DFT results

r2SCAN run on wurtzite GaN containing 33.3 at.% gadolinium relative to total cations, (0001)-oriented film at +1% biaxial strain, single Ga32Gd16N48 special quasirandom structure, monodomain (remark: not checked against measurements) finished: piezoelectric constant e33 = 1.72 C/m², piezoelectric constant e31 = -0.58 C/m², piezoelectric constant e15 = -0.28 C/m², piezoelectric constant e31,f of a clamped film = -1.45 C/m²
r²SCAN+rVV10 run on polar orthorhombic (Pca21) Hf0.5Zr0.5O2 with N on 9.38% of the anion sites and compensating vacancies on 4.69% of the O sites, stress-free, one quasi-random Hf16Zr16O55N6 cell, single domain, axis 1 the long one and 3 along the polarization as counted from fluorite (remark: not checked against measurements; a more distorted form of the stress-free polar phase is lower) finished: piezoelectric constant e33 = -0.79 C/m², piezoelectric constant e31 = -0.36 C/m², piezoelectric constant e32 = -0.92 C/m², piezoelectric constant e15 = 0.03 C/m², piezoelectric constant e24 = 0.60 C/m²
HSE06 run on wurtzite Al0.67Sc0.33N with Mg on 4.17% of the cation sites and O on 4.17% of the anion sites, stress-free, one quasi-random Al30Sc16Mg2N46O2 cell, single domain (remark: not checked against measurements) finished: piezoelectric constant e33 = 2.87 C/m², piezoelectric constant e31 = -0.79 C/m², piezoelectric constant e15 = -0.22 C/m², piezoelectric constant e31,f of a clamped film = -2.87 C/m²
r2SCAN run on wurtzite GaN with Zn on 12.5% of the cation sites and Sn on 12.5% of the cation sites, stress-free, one quasi-random Ga36Zn6Sn6N48 cell, single domain (remark: not checked against measurements) finished: piezoelectric constant e33 = 0.85 C/m², piezoelectric constant e31 = -0.46 C/m², piezoelectric constant e15 = -0.30 C/m², piezoelectric constant e31,f of a clamped film = -0.69 C/m²
r2SCAN run on polar Pca2₁ HfO2 containing Y on 6.25% of cation sites together with compensating O-site vacancies on 1.56% of O sites, film orientation (111), biaxial strain +1%, alloy model: one Hf30Y2O63 SQS, domain state: single, tensor axes: 1 = long axis, 3 = P direction from the fluorite reference (remark: not checked against measurements) finished: piezoelectric constant e33 = -1.18 C/m², piezoelectric constant e31 = -2.07 C/m², piezoelectric constant e32 = -1.49 C/m², piezoelectric constant e15 = -0.35 C/m², piezoelectric constant e24 = 0.58 C/m²
r2SCAN run on wurtzite GaN with Li on 12.5% of the cation sites and P on 12.5% of the cation sites, stress-free, one quasi-random Ga36Li6P6N48 cell, single domain (remark: not checked against measurements) finished: piezoelectric constant e33 = 0.28 C/m², piezoelectric constant e31 = -0.31 C/m², piezoelectric constant e15 = -0.22 C/m², piezoelectric constant e31,f of a clamped film = -0.38 C/m²
LDA run on wurtzite Al0.75Sc0.25N with B on 8.33% of the cation sites, (0001) film at +3% biaxial strain, one quasi-random Al32Sc12B4N48 cell, single domain (remark: not checked against measurements) finished: piezoelectric constant e33 = 3.62 C/m², piezoelectric constant e31 = -0.56 C/m², piezoelectric constant e15 = -0.08 C/m², piezoelectric constant e31,f of a clamped film = -3.43 C/m²
r2SCAN run on polar Pca2₁ Hf0.5Zr0.5O2 containing Sc on 12.5% of cation sites together with compensating O-site vacancies on 3.12% of O sites, film orientation (001), biaxial strain +2%, alloy model: one Hf14Zr14Sc4O62 SQS, domain state: single, tensor axes: 1 = long axis, 3 = P direction from the fluorite reference (remark: not checked against measurements; the polar phase is strongly distorted) finished: piezoelectric constant e33 = -1.50 C/m², piezoelectric constant e31 = -2.39 C/m², piezoelectric constant e32 = -1.75 C/m², piezoelectric constant e15 = -0.32 C/m², piezoelectric constant e24 = 0.48 C/m²
LDA run on wurtzite GaN with Be on 8.33% of the cation sites and Zr on 8.33% of the cation sites, stress-free, one quasi-random Ga40Be4Zr4N48 cell, single domain (remark: not checked against measurements) finished: piezoelectric constant e33 = 1.11 C/m², piezoelectric constant e31 = -0.49 C/m², piezoelectric constant e15 = -0.31 C/m², piezoelectric constant e31,f of a clamped film = -0.85 C/m²
LDA run on wz-AlN:Ga,La with 4.17% Ga and 4.17% La as percentages of all cation sites, fully relaxed, single Al44Ga2La2N48 SQS, single domain (remark: not checked against measurements) finished: piezoelectric constant e33 = 1.64 C/m², piezoelectric constant e31 = -0.64 C/m², piezoelectric constant e15 = -0.47 C/m², piezoelectric constant e31,f of a clamped film = -1.17 C/m²
r2SCAN run on polar Pca2₁ Hf0.5Zr0.5O2 containing Ba on 3.12% of cation sites together with compensating O-site vacancies on 1.56% of O sites, film orientation (111), biaxial strain +2%, alloy model: one Zr16Hf15BaO63 SQS, domain state: single, tensor axes: 1 = long axis, 3 = P direction from the fluorite reference (remark: not checked against measurements) finished: piezoelectric constant e33 = -1.51 C/m², piezoelectric constant e31 = -3.07 C/m², piezoelectric constant e32 = -2.07 C/m², piezoelectric constant e15 = -0.58 C/m², piezoelectric constant e24 = 0.51 C/m²
r²SCAN+rVV10 run on wurtzite Al0.75Sc0.25N containing 16.7 at.% lanthanum relative to total cations, (0001)-oriented film at -2% biaxial strain, single Al28Sc12La8N48 special quasirandom structure, monodomain (remark: not checked against measurements) finished: piezoelectric constant e33 = 1.44 C/m², piezoelectric constant e31 = -0.81 C/m², piezoelectric constant e15 = -0.75 C/m², piezoelectric constant e31,f of a clamped film = -1.48 C/m²
HSE06 run on polar Pca2₁ phase of HfO2 with 6.25 cat.% Al and 6.25 cat.% Nb, zero stress, single Hf28Al2Nb2O64 SQS, single domain, axis 1 ∥ long axis, axis 3 ∥ P (fluorite reference) (remark: not checked against measurements) finished: piezoelectric constant e33 = -1.66 C/m², piezoelectric constant e31 = -3.08 C/m², piezoelectric constant e32 = -1.75 C/m², piezoelectric constant e15 = -0.59 C/m², piezoelectric constant e24 = 0.58 C/m²
r2SCAN run on polar orthorhombic ZrO2 with Ce substituting for 6.25% of the cations, film orientation (001), biaxial strain +1%, alloy model: one Zr30Ce2O64 SQS, domain state: single, tensor axes: 1 = long axis, 3 = P direction from the fluorite reference (remark: not checked against measurements) finished: piezoelectric constant e33 = -1.90 C/m², piezoelectric constant e31 = -2.59 C/m², piezoelectric constant e32 = -2.05 C/m², piezoelectric constant e15 = -0.42 C/m², piezoelectric constant e24 = 0.65 C/m²
LDA run on polar Pca2₁ ZrO2 containing Lu on 12.5% of cation sites together with compensating O-site vacancies on 3.12% of O sites, zero stress, single Zr28Lu4O62 SQS, single domain, axis 1 ∥ long axis, axis 3 ∥ P (fluorite reference) (remark: not checked against measurements; the polar phase is strongly distorted; functionals disagree widely; the atoms moved further after the cell was relaxed, which leaves some stress) finished: piezoelectric constant e33 = 1.19 C/m²
HSE06 run on polar orthorhombic (Pca21) HfO2 with Y on 3.12% of the cation sites and Ta on 3.12% of the cation sites, stress-free, one quasi-random Hf30YTaO64 cell, single domain, axis 1 the long one and 3 along the polarization as counted from fluorite (remark: not checked against measurements) finished: piezoelectric constant e33 = -1.32 C/m², piezoelectric constant e31 = -1.97 C/m², piezoelectric constant e32 = -1.43 C/m², piezoelectric constant e15 = -0.32 C/m², piezoelectric constant e24 = 0.55 C/m²
r²SCAN+rVV10 run on wurtzite Al0.67Sc0.33N containing 16.7 at.% gallium relative to total cations, (0001)-oriented film at -3% biaxial strain, single Al24Sc16Ga8N48 special quasirandom structure, monodomain (remark: not checked against measurements) finished: piezoelectric constant e33 = 1.31 C/m², piezoelectric constant e31 = -0.76 C/m², piezoelectric constant e15 = -0.48 C/m², piezoelectric constant e31,f of a clamped film = -1.37 C/m²
LDA run on polar Pca2₁ Hf0.5Zr0.5O2 containing Y on 6.25% of cation sites together with compensating O-site vacancies on 1.56% of O sites, film orientation (111), biaxial strain 0%, alloy model: one Hf15Zr15Y2O63 SQS, domain state: single, tensor axes: 1 = long axis, 3 = P direction from the fluorite reference (remark: not checked against measurements) finished: piezoelectric constant e33 = -1.44 C/m², piezoelectric constant e31 = -0.86 C/m², piezoelectric constant e32 = -1.42 C/m², piezoelectric constant e15 = -0.09 C/m², piezoelectric constant e24 = 0.74 C/m²
r²SCAN+rVV10 run on polar Pca2₁ HfO2 containing Mg on 3.12% of cation sites together with compensating O-site vacancies on 1.56% of O sites, zero stress, single Hf31MgO63 SQS, single domain, axis 1 ∥ long axis, axis 3 ∥ P (fluorite reference) (remark: not checked against measurements) finished: piezoelectric constant e33 = -1.25 C/m², piezoelectric constant e31 = -1.43 C/m², piezoelectric constant e32 = -1.40 C/m², piezoelectric constant e15 = -0.23 C/m², piezoelectric constant e24 = 0.61 C/m²
r2SCAN run on wurtzite Al0.75Sc0.25N with O on 6.25% of the anion sites and compensating vacancies on 2.08% of the cation sites, (0001) film at -2% biaxial strain, one quasi-random Al35Sc12N45O3 cell, single domain (remark: not checked against measurements) finished: piezoelectric constant e33 = 1.51 C/m², piezoelectric constant e31 = -0.73 C/m², piezoelectric constant e15 = -0.39 C/m², piezoelectric constant e31,f of a clamped film = -1.35 C/m²
PBEsol run on polar Pca2₁ phase of ZrO2 with 3.12 cat.% Sc and 3.12 cat.% Nb, zero stress, single Zr30ScNbO64 SQS, single domain, axis 1 ∥ long axis, axis 3 ∥ P (fluorite reference) (remark: not checked against measurements) finished: piezoelectric constant e33 = -1.56 C/m², piezoelectric constant e31 = -1.70 C/m², piezoelectric constant e32 = -1.84 C/m², piezoelectric constant e15 = -0.29 C/m², piezoelectric constant e24 = 0.79 C/m²
PBEsol run on wz-GaN:Zn,Mo with 12.5% Zn and 4.17% Mo as percentages of all cation sites, fully relaxed, single Ga40Zn6Mo2N48 SQS, single domain (remark: not checked against measurements; the gap is narrow, which makes responses unsure) finished: piezoelectric constant e33 = 0.79 C/m², piezoelectric constant e31 = -0.42 C/m², piezoelectric constant e15 = -0.23 C/m², piezoelectric constant e31,f of a clamped film = -0.64 C/m²
PBEsol run on wz-GaN:Mg,Zr with 8.33% Mg and 8.33% Zr as percentages of all cation sites, (0001)-oriented film at 0% biaxial strain, single Ga40Mg4Zr4N48 special quasirandom structure, monodomain (remark: not checked against measurements) finished: piezoelectric constant e33 = 1.24 C/m², piezoelectric constant e31 = -0.49 C/m², piezoelectric constant e15 = -0.30 C/m², piezoelectric constant e31,f of a clamped film = -0.91 C/m²
LDA run on wurtzite ZnO containing 33.3 at.% magnesium relative to total cations, (0001)-oriented film at +1% biaxial strain, single Zn32Mg16O48 special quasirandom structure, monodomain (remark: not checked against measurements) finished: piezoelectric constant e33 = 1.64 C/m², piezoelectric constant e31 = -0.63 C/m², piezoelectric constant e15 = -0.45 C/m², piezoelectric constant e31,f of a clamped film = -1.64 C/m²